Simulation summary

Si dangling bond back-bonded to two Si and one O near the HfO2/Si(001) interface, 0.4 Å into the Si from interface 1, the upper (001) face of Si against HfO2, total charge 0, reaction: Si-H → bare Si + H in a nearby bond by r2SCAN + harmonic transition-state theory (remark: one path at one site in one model; only H's modes are counted, with one too many at the saddle; no tunnelling; the same calculation in HSE06 missed its lab check) => hydrogen/deuterium rate ratio of the forward reaction at 125 °C 1.4, hydrogen/deuterium rate ratio of the forward reaction at 400 °C 1.2
near-interface C dangling bond with three Si back-bonds at SiO2 on both polar faces of 4H-SiC, in model 3, 0.8 Å into the 4H-SiC from interface 2, the C face, (000-1), of 4H-SiC against SiO2, total charge +1, reaction: C-H + H on an anion → bare C + H2 by r2SCAN + harmonic transition-state theory (remark: one path at one site in one model; only H's modes are counted; no tunnelling; the same calculation in HSE06 missed its lab check) => hydrogen/deuterium rate ratio of the forward reaction at 125 °C 6.3, hydrogen/deuterium rate ratio of the forward reaction at 400 °C 2.7